{"formula": "AlH2Cl adsorbate on the aluminum-terminated (001) face of θ-CuAl2", "xc": "r2SCAN+rVV10//rev-vdW-DF2", "remark": "the same calculation in rev-vdW-DF2 missed its lab check", "E_ad (negative = bound) [eV]": -2.08, "formation energy (reference species: Al(s), HCl(g), H2(g)) [eV]": -2.18}
{"formula": "C2H2(ads) on (Al,Ni)-terminated NiAl(110) with I preadsorbed at 3.2 nm⁻²", "case": "A = 0.94 nm²", "xc": "optB88-vdW//rev-vdW-DF2", "remark": "the same calculation in rev-vdW-DF2 missed its lab check on clean surfaces", "E_ad (negative = bound) [eV]": -2.18, "ΔΔE_ads vs. clean surface (positive = weaker binding) [eV]": -0.11}
{"formula": "SiMe3(NMe2) adsorbed on bare Si(100), with buckled dimers (p(2×2))", "case": "undissociated, 0.85 molecules/nm²", "xc": "RPA+rSE@PBEsol//r2SCAN+rVV10", "remark": "not checked against measurements", "energy of adsorption, negative when adsorption is favorable [eV]": -1.67}
{"formula": "SiCl4 adsorbed on Si-terminated TiSi(210) (axes b < c < a)", "xc": "rev-vdW-DF2", "remark": "this method missed its lab check", "E_ad (negative = bound) [eV]": -0.57, "formation energy E_f with respect to gaseous HCl, SiH4 and H2 [eV]": -3.72}
{"formula": "atomic O on bare beta-Si3N4(0001)", "case": "adsorbate loading of 0.67 per nm²", "xc": "rev-vdW-DF2//r2SCAN+rVV10", "remark": "not checked against measurements; the surface is metastable, as it has a lower form; a bond of the surface opens", "energy of adsorption, negative when adsorption is favorable [eV]": -4.71, "adsorption energy referenced to half a gas-phase O2 molecule [eV]": -1.62}
{"formula": "adsorption system of AsH3 on hydroxylated ZrO2(-111) (monoclinic phase), 4.5 bridging OH nm^-2", "case": "undissociated, 0.75 molecules/nm²", "xc": "ωB97M-V//r2SCAN+rVV10", "remark": "not checked against measurements", "energy of adsorption, negative when adsorption is favorable [eV]": -0.57}
{"formula": "CF2 adsorbed on hydroxylated rutile SnO2(110), with 4.7 terminal OH and 4.7 bridging OH per nm²", "case": "coverage 0.78 per nm², intact", "xc": "RPBE-D3//r2SCAN+rVV10", "remark": "not checked against measurements; depends on the slab's thickness; at best metastable, as a reacted form is lower in r2SCAN+rVV10; a bond of the surface opens", "energy of adsorption, negative when adsorption is favorable [eV]": -1.15}
{"formula": "HfI4 adsorbed on TiN(111), with a full layer of O in the places of the next N, and H on one O in three", "case": "coverage 1.08 per nm², intact", "xc": "rev-vdW-DF2", "remark": "not checked against measurements; an idealized termination", "energy of adsorption, negative when adsorption is favorable [eV]": -1.24}
{"formula": "EtCOOH adsorbed on dried amorphous SiO2, with strained, exposed Si and 1.4 free OH per nm²", "case": "undissociated, 0.69 molecules/nm²", "xc": "ωB97M-V//r2SCAN+rVV10", "remark": "the same calculation in r2SCAN+rVV10 missed its lab check; one small patch, and a learned potential made the glass; the surface is metastable, as it has a lower form; at best metastable, as a reacted form is lower in r2SCAN+rVV10", "energy of adsorption, negative when adsorption is favorable [eV]": -1.55}
{"formula": "MgCp2 adsorbed on bare NiSi(010), in the setting Pnma, whose b is the shortest axis", "case": "coverage 0.89 per nm², intact", "xc": "r2SCAN+rVV10", "remark": "not checked against measurements; partly dissociated, with a bond stretched by over 18%; the thin slab distorts; the surface is metastable, as it has a lower form; at best metastable, as a reacted form is lower in r2SCAN+rVV10", "energy of adsorption, negative when adsorption is favorable [eV]": -1.73}
{"formula": "XeF2 on an amorphous HfO2 film surface with [OH] = 6.7 nm⁻²", "case": "undissociated, 0.84 molecules/nm²", "xc": "r2SCAN+rVV10", "remark": "not checked against measurements; one small patch, and a learned potential made the glass; at best metastable, as a reacted form is lower in r2SCAN+rVV10", "energy of adsorption, negative when adsorption is favorable [eV]": -0.74}
{"formula": "atomic I adsorbed on hydroxylated α-Al2O3(0001), with 15.3 bridging OH per nm²", "case": "adsorbate loading of 0.73 per nm²", "xc": "HSE06-D3//r2SCAN+rVV10", "remark": "not checked against measurements", "energy of adsorption, negative when adsorption is favorable [eV]": -0.86, "adsorption energy referenced to half a gas-phase I2 molecule [eV]": 0.20}
{"formula": "Co(acac)2 adsorbed on Co/Si-terminated CoSi(100) precovered with 15.4 Si per nm²", "case": "1.56 nm² cell, acac: acetylacetonate", "xc": "r2SCAN+rVV10//rev-vdW-DF2", "remark": "the same calculation in rev-vdW-DF2 missed its lab check on clean surfaces; the surface itself rearranges; the layer is metastable; the slab's lower magnetic state isn't used; may be bound too weakly, as this method favours another spin", "E_ad (negative = bound) [eV]": -1.98, "ΔΔE_ads vs. clean surface (positive = weaker binding) [eV]": 0.83}
{"formula": "NH3 on 1 ML OH-capped 4H-SiC(0001) (one OH atop each top Si)", "case": "undissociated, 1.02 molecules/nm²", "xc": "HSE06-D3//r2SCAN+rVV10", "remark": "not checked against measurements; an idealized termination", "energy of adsorption, negative when adsorption is favorable [eV]": -0.45}
{"formula": "MoCl5 adsorption complex on clean Ir(111)", "case": "undissociated, 0.98 molecules/nm²", "xc": "r2SCAN+rVV10", "remark": "this method missed its lab check", "energy of adsorption, negative when adsorption is favorable [eV]": -4.15}
{"formula": "Mo(N(CH3)2)4 adsorbed on Mo(110) precovered with 1.7 N(CH3)2 per nm²", "case": "A = 1.75 nm²", "xc": "r2SCAN+rVV10//rev-vdW-DF2", "remark": "the same calculation in rev-vdW-DF2 missed its lab check on clean surfaces", "E_ad (negative = bound) [eV]": -3.98}
{"formula": "MoO2Cl2 adsorbed on Si-terminated Mo5Si3(110)", "xc": "RPBE//rev-vdW-DF2", "remark": "the same calculation in rev-vdW-DF2 missed its lab check", "E_ad (negative = bound) [eV]": -0.70, "E_form using solid Mo and HCl, H2O and H2 gases as references [eV]": -1.44}
{"formula": "CH3C(CH2)OH/Ru(0001) adsorption system", "xc": "rev-vdW-DF2", "remark": "this method missed its lab check", "E_ad (negative = bound) [eV]": -1.56, "formation energy E_f with respect to gaseous CH4, H2O and H2 [eV]": 1.79}
{"formula": "CH4 adsorbed on Rh(111) precovered with 7.9 CH3 per nm²", "case": "1.01 nm² cell", "xc": "rev-vdW-DF2", "remark": "this method missed its lab check on clean surfaces; the search may have missed a lower arrangement of the layer", "E_ad (negative = bound) [eV]": -0.12, "ΔΔE_ads vs. clean surface (positive = weaker binding) [eV]": 0.02}
{"formula": "CoCp2 adsorbed on Ge(100)-(2×1), with one H on each dimer atom", "case": "undissociated, 0.78 molecules/nm²", "xc": "rev-vdW-DF2//r2SCAN+rVV10", "remark": "not checked against measurements; the gap nearly closes, so it's sensitive to the cell and method", "energy of adsorption, negative when adsorption is favorable [eV]": -0.55}
{"formula": "Hf(NMe2)4 adsorbed on bare cubic TaN(100), distorted", "case": "undissociated, 0.65 molecules/nm²", "xc": "rev-vdW-DF2", "remark": "the same calculation in r2SCAN+rVV10 missed its lab check; the thin slab distorts; the surface is metastable, as it has a lower form", "energy of adsorption, negative when adsorption is favorable [eV]": -3.44}
{"formula": "HF on a GaN(0001) slab with OH on three out of four top Ga atoms and H2O on the others", "case": "undissociated, 0.95 molecules/nm²", "xc": "RPBE-D3//r2SCAN+rVV10", "remark": "not checked against measurements; the slab has an unscreened polarization field; the surface is metastable, as it has a lower form", "energy of adsorption, negative when adsorption is favorable [eV]": -0.71}
{"formula": "adsorption of TiCl4 on fluorinated anatase TiO2(101) bearing 5.2 terminal and 5.2 bridging F per nm²", "case": "undissociated, 0.86 molecules/nm²", "xc": "rev-vdW-DF2//r2SCAN+rVV10", "remark": "not checked against measurements", "energy of adsorption, negative when adsorption is favorable [eV]": -0.29}
{"formula": "ZnEt2 adsorbed on hydroxylated wurtzite ZnO(10-10), with 3.0 terminal OH, 3.0 bridging OH and 3.0 H2O per nm²", "case": "undissociated, 0.75 molecules/nm²", "xc": "HSE06-D3//r2SCAN+rVV10", "remark": "not checked against measurements", "energy of adsorption, negative when adsorption is favorable [eV]": -0.77}